First-principles data

## HfRu3Al2 (space group P4/mmm, no. 123)
r2SCAN meta-GGA results
electrons per atom (filled shells, Hf 5d): 2.8
band centre from the Fermi level (filled shells, Hf 5d): -2.67 eV
electrons per atom (filled shells, Ru 4d): 7.5
band centre from the Fermi level (filled shells, Ru 4d): -2.10 eV
electrons per atom (filled shells, Al 3p): 2.0
band centre from the Fermi level (filled shells, Al 3p): -3.48 eV

## YCo3GeB (space group P6/mmm)
r2SCAN meta-GGA results
electrons per atom (filled shells, Ge 4p): 3.0
band centre from the Fermi level (filled shells, Ge 4p): -3.97 eV
electrons per atom (filled shells, B 2p): 2.7
band centre from the Fermi level (filled shells, B 2p): -4.00 eV

## Hf2ZrIrAu2Al3 (space group Amm2, no. 38)
r2SCAN meta-GGA results
electrons per atom (filled shells, Au 5d): 9.4
band centre from the Fermi level (filled shells, Au 5d): -5.76 eV
electrons per atom (filled shells, Al 3p): 2.5
band centre from the Fermi level (filled shells, Al 3p): -3.38 eV

## ordered Hf0.5Zr2.5In (space group Pbam, no. 55)
r2SCAN meta-GGA results
electrons per atom (filled shells, In 5p): 2.5
band centre from the Fermi level (filled shells, In 5p): -2.40 eV